Calculated properties

- the gas-phase protolysis CoCp2 + CH3OH → Co(CH3O)Cp + CpH: ωB97M-V//ωB97X-D3(BJ) (remark: this method missed its lab check on activation energies; the saddle lies below the separated products) ΔH‡(298 K) from separated reactants on the quartet surface 68.8 kJ mol⁻¹
- incorporated water (one molecule, as H2O or two hydroxyls) in amorphous In-Ga-Zn-O with [In]:[Ga]:[Zn] = 1:3:6, at a site beside a void where it rests at charge 0 as two hydroxyls, with O bonded to Zn at 2.01 Å, Zn at 2.22 Å, In at 2.28 Å, and O bonded to Ga at 2.06 Å, In at 2.17 Å, In at 2.20 Å, Fermi level at the conduction band minimum, against water vapour: DD-PBE0 (remark: a learned potential made the glass; not checked against measurements, and a related check on crystals missed; without dispersion; one site in one model) defect formation energy, q = 0 -0.77 eV
- amorphous 4:2:3 indium-gallium-zinc oxide, Zn atom (bonded to 4 O at 1.89 to 2.10 Å), defect-free quenched configuration #3: r2SCAN with semicore states (remark: such values missed their lab check; a learned potential made the glass) ⁶⁷Zn quadrupole coupling constant (C_Q) -26.6 MHz
- LiPd (P-6m2), r2SCAN-relaxed structure: r2SCAN with spin–orbit coupling specific Sharvin conductance, (0001) plane 0.254 ×10¹⁵ S/m², specific Sharvin conductance, (10-10) plane 0.720 ×10¹⁵ S/m², specific Sharvin conductance, (11-20) plane 0.765 ×10¹⁵ S/m², specific Sharvin conductance, (10-11) plane 0.647 ×10¹⁵ S/m²
- non-crystalline GeO2, reaction Ge-O + H2 → Ge-H + H-O of one molecule with one Ge-O bond, site selected as typical, Ge–O distance 1.76 Å, first shell of 4 O for the attacked Ge and 2 Ge for the leaving O, Ge–O–Ge = 126°: r2SCAN+rVV10 (remark: barely checked against measurements; a learned potential made the glass; probably about 0.2 eV too low, to judge by coupled cluster on molecules; reducing the cations instead may be far more favourable) transition-state energy relative to the gas-phase molecule and pristine glass 2.01 eV, barrier to reaction from the molecule's energetically most favourable state beside the bond 2.09 eV
- gas-phase reaction NiCl2 + H2 → NiHCl + HCl: r2SCAN-D4//ωB97M-V (remark: not checked against measurements; the saddle lies below the separated products; oxidative addition wasn't searched) enthalpy of activation, ΔH‡, at T = 298 K for a single step, with separated reactants as the zero of enthalpy 104.1 kJ mol⁻¹
- otherwise H-covered Si(001)-2×1 with rebonded SB steps, reaction C2H2(g) → C2H2* (addition to dangling bonds; one C atom bonds to each site) at the two atoms of the upper terrace's last dimer (bare Si and bare Si), 4.73 nm² cell: HSE06-D3(BJ)//r2SCAN+rVV10 with a ωB97M-V cluster correction (remark: not checked against measurements) reaction energy ΔE, separated reactants → product -3.11 eV
- cubic CdS (F-43m), Na interstitial defect, chemical potentials referenced to the elemental phases: DFT-HSE06 (remark: a lower state may be missing; not checked against measurements) midgap formation energy -0.95 eV, favored charge state for the Fermi level at the gap center 1 e, defect formation energy of the +1 charge state for E_F at the valence band edge -2.01 eV